| Crystal | System | Functional | Remark | Transition-state energy difference between the inhibited and uninhibited surfaces (inhibited − uninhibited, each at its best site) [eV] |
|---|---|---|---|---|
| amorphous Al$_{2}$O$_{3}$ film surface with an areal OH density of 7.2/nm² | reaction MoF6 → MoF5* + F* at a full inhibitor layer of bis(dimethylamino)dimethylsilane (bound by SiMe2(NMe2)2 + H* → SiC4H12N* + C2H7N; 1.8 per nm²), 1.11 nm² surface unit cell | rev-vdW-DF2//r2SCAN+rVV10 | not checked against measurements; from a constrained structure, not a true saddle; one patch of a glass that a learned potential made; other bonds change too; the slab has a lower form; the top may be a constrained point on the way into the layer | 0.28 |